Simulation summary

| Compound | Space group | Theory | Single-crystal elastic constant C13 [GPa] | Single-crystal elastic constant C33 [GPa] | Single-crystal elastic constant C44 [GPa] | Polycrystalline Poisson's ratio ν (Hill average) | Isotropic aggregate VP [km s⁻¹] | Polycrystalline shear wave velocity [km s⁻¹] |
|---|---|---|---|---|---|---|---|---|
| Al2 Se3 | No. 109 | r2SCAN | 11.30 | 47.13 | 20.29 | 0.240 | 3.898 | 2.280 |
| Mg1 Rb1 Sb1 | No. 129 | PBEsol+D3(BJ) | 16.56 | 44.79 | 6.38 | 0.292 | 3.308 | 1.794 |